Computed values

[optB88-vdW] Ga4Se5S [Cm] (remark: doubtful: it includes the strain energy of another functional's geometry): energy of mixing from Ga2S3 and Ga2Se3 in the Cm structure = 5.149 meV/atom